Simulation summary

| Compound | Symmetry | System | Functional | Remark | Result |
|---|---|---|---|---|---|
| pristine (0001) facet of α-phase Al2O3 | - | surface Al atom (bonded to 3 O, and to Cl of the adsorbate; 0.4 Å above the adsorbate-free surface's top heavy atom; one of 2 alike) beside intact adsorbed AlMeCl2, coverage 0.73 per nm² | PBEsol ΔSCF on r2SCAN+rVV10 geometries | its lab check passed, but had no case like this; its calibration, in a metal, may not carry over | Al 2p3/2 binding energy (referenced to the vacuum level of the adsorbate-free surface, calibrated to one measured line) 78.94 eV |
| an In vacancy near the interface of Al2O3 on cation-terminated In0.5Ga0.5As(001) | - | 3.3 Å into the In0.5Ga0.5As from interface 2, the lower cation-terminated (001) face of In0.5Ga0.5As against Al2O3, at a site bonded to 4 As | TASK | one site in one model; the defect moves or rebonds away from this site; includes a wider rearrangement of the stack; the same calculation in HSE06 missed its lab check | effective correlation energy U_eff at charge state +1 0.74 eV; effective correlation energy U_eff at charge state 0 -0.48 eV |
| Pt(CH2CHCH2)2 adsorbed on Pt(111) | - | - | detailed balance with unit sticking on optB88-vdW//rev-vdW-DF2 | the same calculation in rev-vdW-DF2 missed its lab check on binding energies | desorption rate constant at 200 °C, log10(k/s⁻¹) -15.8; desorption rate constant at 300 °C, log10(k/s⁻¹) -9.8; desorption rate constant at 400 °C, log10(k/s⁻¹) -5.6 |
| CH3O adsorbed at Ru(10-15) with 2.4 nm⁻² of pre-adsorbed Me-amd | - | 1.69 nm² cell, Me-amd: N,N'-dimethylacetamidinate | RPBE//rev-vdW-DF2 | the same calculation in rev-vdW-DF2 missed its lab check on clean surfaces | E_form (ref. CH4(g), H2O(g), H2(g)) 2.11 eV |
| wurtzite gallium nitride | P63mc, No. 186 | indium substituting for gallium next to calcium substituting for gallium, charge +1, spin 1, about Cs symmetry, nucleus: In with 4 N at 2.08 to 2.12 Å, part of the defect, 4.83 Å from the atom with the most spin | HSE06 | the isotropic part lacks core polarization | isotropic part of the ¹¹⁵In hyperfine interaction -3.68 MHz; ¹¹⁵In dipolar hyperfine coupling T (A∥ = A_iso + 2T) 0.23 MHz |
| magnesium interstitial in hydrogenated SiCN glass, 21 at.% hydrogen | - | charge 0, mean over cells | HSE06 on r2SCAN geometries | not checked against measurements; the glass is a bond-switching model; the guest binds to a flaw of the glass in some cells; a lower path may be missing; the glass settles at the lowest site, which raises the barrier | migration energy barrier to a distance of 10 Å, referenced to the lowest site 2.70 eV |
| O2 on fluorinated hexagonal La2O3(0001) exposing 15.0 F per 100 Å² | - | coverage 0.83 per nm², intact | r2SCAN+rVV10 | not checked against measurements; one of several forms of this termination; the surface is metastable, as it has a lower form | E_ads (negative for stable adsorption) -0.19 eV |
| perovskite CaTiO3:Na,Nb (2 Na_Ca + 2 Nb_Ti per 8 f.u.) | - | one quasi-random cell, stress-free, space group P1, pseudocubic axes a ≤ b ≤ c | r2SCAN+rVV10 | not checked against measurements | cell length a 3.823 Å; lattice constant b 3.826 Å; c 3.843 Å; volume per formula unit 56.21 Å3 |
| OH-terminated amorphous SiO2 (4.1 OH nm⁻²) | - | surface O atom (bonded to Si, and to Sb of the adsorbate; 0.4 Å below the adsorbate-free surface's top heavy atom; one of 2 alike) beside the adsorbed product of the step O-H* + O-SbCl2* → (O)2SbCl* + HCl (earlier: SbCl3 binds at O-H and loses Cl as HCl), coverage 0.69 per nm² | r2SCAN on r2SCAN+rVV10 geometries | one small patch, and a learned potential made the glass; the surface is metastable, as it has a lower form; the product may have lower forms; less sure, as electrons probably drifted into a level that the hole pulls down | final-state Bader charge of O, including the core-hole charge -0.84 e |
| wet-etch step in which NH3 in water breaks the Si-O bond of the SiO2 cluster model SiF3-OSiH3 | - | 3 further explicit waters, etchant at 1 mol/L, an alternative to the lowest path found, associative path | DLPNO-CCSD(T)/CBS//B3LYP-D4 plus ωB97M-V/SMD solvation | this method missed its lab check; rough, as a constrained structure stands in for a saddle | Gibbs free energy barrier at 25 °C (largest rise from the reactants or any preceding minimum) 43.0 kJ mol⁻¹ |
| molybdenum disilicide | I4/mmm, No. 139 | S bound to the Si vacancy | r2SCAN+rVV10 on rescaled r2SCAN geometries | not checked against measurements | base-10 logarithm of the number of vacancies per host atom needed to bind half of the sulfur atoms at 100 °C -99.9; base-10 logarithm of the number of vacancies per host atom needed to bind half of the sulfur atoms at 400 °C -55.3; base-10 logarithm of the number of vacancies per host atom needed to bind half of the sulfur atoms at 800 °C -34.7 |
| hydroxylated monoclinic HfO2 (-111) with terminal and bridging OH densities of 2.3 and 2.3 nm⁻², after substitution of Cl for OH at 4.6 nm⁻² | - | one impact of a neutral 25 eV Ar atom, incident along the normal, on a line that passes 0.71 Å from Cl 1.5 Å above the top and 0.86 Å from Hf 0.8 Å below the top, slab at 0 K, at the moment of the greatest force on the projectile | r2SCAN | not checked against measurements; one trajectory, not a mean | potential energy referenced to the undisturbed surface and a distant projectile 10.21 eV |